First-principles data

compound  space group  system  theory  remark  result
amorphous InGaZnO$_{4}$ generated with a cooling rate of 270 K/ps  -  Ga atom (bonded to 4 O; 3.48 Å from the defect) at an O vacancy holding one H (charge -1; as H on metal; the missing O was bonded to 2 In and 2 Ga; nearest metals Ga at 1.8 Å, Ga at 2.3 Å, In at 2.5 Å, Zn at 3.4 Å and In at 3.5 Å)  r²SCAN  such values missed their lab check; a learned potential made the glass; the structure isn't a minimum in HSE06; it may ionize in a larger cell; metals trap two of the electrons, and in HSE06 such forms are almost never as stable as charge +1; includes a lasting rearrangement of the glass  quadrupole coupling C_Q of ⁷¹Ga 21.0 MHz; field-gradient asymmetry η 0.73
α-quartz SiO2  P3221  Pt on Si's site, net spin 1 μB at charge +1 and 2 μB at charge 0  DD-r2SCAN  the spin is unsure  mass-weighted displacement ΔQ between the charge states (+1/0) 3.84 amu^½ Å; largest displacement of an atom between the charge states (+1/0) 0.32 Å
bare (100)-oriented silicon surface with asymmetric dimers in a primitive (2×2) pattern  -  C atom (bonded to H and 2 C, and to Si of the surface; one of 2 alike) of intact adsorbed aniline, θ = 0.85 nm⁻²  r2SCAN ΔSCF on r2SCAN+rVV10 geometries  not checked against measurements  core-level C 1s binding-energy shift (relative to C bonded to H and 2 C in gaseous aniline, 1.39 and 1.39 Å from its heavy neighbours) -0.30 eV; initial-state part of the C 1s shift (relative to C bonded to H and 2 C in gaseous aniline, 1.39 and 1.39 Å from its heavy neighbours) 1.70 eV; final-state (screening) part of the C 1s shift (relative to C bonded to H and 2 C in gaseous aniline, 1.39 and 1.39 Å from its heavy neighbours) -2.00 eV
reaction TiCl4* + SiI3* → TiCl3* + SiClI3* on Si-terminated TiSi(210) (axes b < c < a)  -  -  rev-vdW-DF2  this method missed its lab check; an adsorbate has partly split; close to its periodic image, so may depend on the cell's size; only an estimate, as no saddle converged  activation barrier from the separately adsorbed reactants 1.59 eV
clean Mo(110)  -  reaction PhCOOH → C7H5O2* + H* (by O-H scission; PhCOOH = benzoic acid), 1.12 nm² periodic slab model  RPBE//r2SCAN+rVV10  not checked against measurements  reaction energy (from the separated reactants to the adsorbed products) -2.33 eV
a-In–Ga–Zn–O with cation ratio In:Ga:Zn = 2:1:1  -  Ga atom (bonded to 4 O; to 5 O without the defect; 2.18 Å from the defect) at an O vacancy (charge +2; the missing O was bonded to 1 In, 2 Ga and 1 Zn; nearest metals Ga at 2.1 Å, Ga at 2.2 Å, In at 2.7 Å, Ga at 3.0 Å and Zn at 3.1 Å)  LAK on r2SCAN geometries  such values missed their lab check; a learned potential made the glass; includes a lasting rearrangement of the glass  quadrupole coupling C_Q of ⁷¹Ga 33.0 MHz
substitutional Ti (Ni site) at the (110) twin boundary of NiSi in the MnP structure  -  with 1.47 solute atoms per square nanometre  PBEsol + Landauer transport  the same calculation in r2SCAN missed its lab check on pure metals' clean boundaries; may not be converged  specific resistance added to the clean boundary's 0.48 fΩ m²; specific resistance 1.62 fΩ m²; mean electron reflection probability 50.1 %; Landauer conductance per area 0.3082 ×10¹⁵ S/m²
free-standing h-BN monolayer with one B vacancy, the 3 atoms bordering it swapped for O, plus one Ru adatom  -  saddle-point geometry for through-sheet diffusion  r2SCAN+rVV10  -  distance from the sheet's mid-plane 0.66 Å; Bader charge of Ru 0.38 e; Hirshfeld moment of Ru 0.03 μB; net spin moment 0 μB; shortest Ru-O distance 2.03 Å; shortest Ru-B distance 2.03 Å
perovskite-phase SrZrO$_{3}$  -  (111) film at 0% biaxial strain, space group Pnma, pseudocubic axes a ≤ b ≤ c  PBEsol on r2SCAN+rVV10 geometries  not checked against measurements  mean Born effective charge of O along a -2.80 e; mean Born effective charge of O along b -2.82 e; mean Born effective charge of O along c -2.82 e
Cu  Fm-3m  unsupported 1.79-nm-thick nanosheet with (100) faces, made, 10 ML, T = 300 K, I ∥ [011]  RPBE on rescaled r2SCAN geometries  not checked against measurements  ballistic conductance per width 26.1 G₀/nm; ballistic conductance per cross-sectional area 1.10 ×10¹⁵ S/m²; ratio to the bulk's ballistic conductance per area 0.984; ratio to the bulk's conductivity (at the same constant relaxation time) 0.929
gaseous Zn(SH)2⁺  -  doublet, cation of: bis(sulfanyl)zinc  ωB97X-D3(BJ)  -  Hirshfeld charge on the Zn atom 0.59 e; least positive Hirshfeld charge on one sulfanyl ligand -0.03 e; most positive Hirshfeld charge on one sulfanyl ligand 0.44 e; Hirshfeld spin population on the Zn atom 0.02; lowest Hirshfeld spin population on one sulfanyl ligand 0.06; highest Hirshfeld spin population on one sulfanyl ligand 0.92
bare InP(110)  -  reaction SiMe3(NMe2) → SiMe3* + NMe2* (dissociative adsorption), 1.47 nm² cell  rev-vdW-DF2//r2SCAN+rVV10  not checked against measurements  adsorption energy before reaction (negative if bound) -0.97 eV; reaction energy (from the separated reactants to the product) -0.41 eV
ferroelectric orthorhombic HfO$_{2}$  -  Pd interstitial defect  DD-RSH-CAM  a lower state may be missing; this method missed its lab check on levels  emission width at 300 K (hole capture at charge 0) 0.80 eV
Si(NH$_{2}$)$_{2}$F-NHSiH$_{3}$ + HF reaction in water (Si–N bond breaking, silicon nitride cluster model)  -  2 additional explicit water molecules, 1 M etchant, associative pathway, not the lowest path found  ωB97M-V/C-PCM//B3LYP-D4  this method missed its lab check; the vibrations don't confirm a saddle; ωB97M-V's Si-N barriers are far below those from measured etch rates  Gibbs energy barrier at 25 °C (largest rise from the reactants or any minimum reached first) 60.3 kJ/mol
(Be, Ti)-codoped w-AlN with Be on 16.7% and Ti on 16.7% of cation sites  -  stress-free, Al$_{32}$Be$_{8}$Ti$_{8}$N$_{48}$ SQS supercell, one configuration  r2SCAN+rVV10  -  longitudinal sound speed along c at open circuit 9.59 km/s
an isolated pair of neutral Ge and Tl atoms  -  lowest electronic state found, spin-unrestricted  scalar-relativistic r2SCAN  -  expectation value of S² (0.35 Å apart) 1.76; expectation value of S² (0.4 Å apart) 0.75; expectation value of S² (0.45 Å apart) 0.76; expectation value of S² (0.5 Å apart) 0.76; expectation value of S² (0.6 Å apart) 0.75; expectation value of S² (0.7 Å apart) 0.75